DFT results

| Crystal | Space group | System | Functional | Remark | Principal ²⁷Al hyperfine value (smallest in size) [MHz] | Principal ²⁷Al hyperfine value (middle in size) [MHz] | Principal ²⁷Al hyperfine value (largest in size) [MHz] |
|---|---|---|---|---|---|---|---|
| 2H-AlN | - | Li-C pair (Li_Al–C_N), charge -2, spin 1/2, about C3v symmetry, nucleus: Al with 4 N at 1.83 to 1.91 Å, 4.88 Å from the atom with the most spin, mean of 3 alike | HSE06 | the isotropic part lacks core polarization | 2.17 | 2.41 | 3.59 |
| theta-Al2O3 | C2/m | H-vacancy pair (H_i–V_Al), charge +1, spin 3/2, on the Al site with 4 O at a mean 1.77 Å, about Cs symmetry, nucleus: Al with 6 O at 1.85 to 2.01 Å, 1.91 Å from the atom with the most spin, mean of 2 alike | HSE06 | the isotropic part lacks core polarization | -7.01 | -8.12 | -8.35 |
| ZrHfO4 | Pc | Ta-Al pair (Ta_Hf–Al_Zr), polar orthorhombic phase, Hf and Zr in alternate (001) planes, charge +1, spin 1/2, about C1 symmetry, nucleus: Al with 6 O at 1.92 to 1.98 Å, part of the defect, 1.96 Å from the atom with the most spin | HSE06 | a lower, rearranged state exists; the isotropic part lacks core polarization | -23.2 | -25.9 | -26.3 |
| C-type Y2O3 | - | Ca-Al pair (Ca_Y–Al_Y), charge 0, spin 1/2, on the Y site with 6 O at a mean 2.28 Å and the Y site with 6 O at a mean 2.28 Å, about C1 symmetry, nucleus: Al with 4 O at 1.83 to 1.88 Å, part of the defect, 2.86 Å from the atom with the most spin | HSE06 | a lower, rearranged state exists; the isotropic part lacks core polarization | -5.70 | -6.67 | -6.97 |